Compound, Space group, System, Theory, Remark, Result
CsPrF4, "R-3m, #166", -, hybrid DFT (HSE06), 4f levels left out, calculated Eg 8.47 eV
Zn4B6O13, "I-43m, #217", -, DFT (r2SCAN), -, crystal density 4.27 g/cm3; decomposition energy (negative if stable) -39 meV per atom; atomization energy per atom 5.78 eV atom⁻¹
L12 YPd3, -, (100) surface plane, DFT (r2SCAN), -, surface energy per unit area 1.68 J/m2
PaPt, "Pm-3m, #221", -, DFT (r2SCAN), -, E_form -0.74 eV atom⁻¹
CdZn3Te4, P-43m, Sb on Te's site, "the study of a defect (r2SCAN+rVV10, along one configuration coordinate)", -, Huang-Rhys factor of the defect 13.6; room-temperature linewidth of the acceptor emission band 0.27 eV
Li2PtAl, F-43m, (110) surface, DFT (r2SCAN), -, electron work function 3.87 eV
Mg2CdAs2, "P-3m1, #164", -, hybrid DFT (HSE06), -, calculated Eg 0.81 eV
TiBeSi, "P63/mmc, #194", (10-12) surface plane, DFT (r2SCAN), -, surface energy per unit area 2.18 J/m2
HoGa2, "P6/mmm, #191", -, hybrid DFT (HSE06), 4f levels left out, calculated Eg 0.00 eV
Co3Ir, "P2/c, #13", -, DFT (r2SCAN), -, maximum atomic magnetic moment μ_max 1.99 μ_B; spontaneous magnetization 1.47 T; unsigned degree of spin polarisation at EF 44 %; energetic preference for ferromagnetism over the lowest-lying alternative ordering 18 meV per magnetic atom
TlCuZrS3, Cmcm, -, DFT (r2SCAN), -, shear modulus G 27 GPa; modulus of elasticity 68 GPa
SrAgAsO4, "Cmcm, #63", -, DFT (r2SCAN), -, crystal density 5.22 g/cm3; decomposition energy (negative if stable) 37 meV per atom; atomization energy per atom 4.51 eV atom⁻¹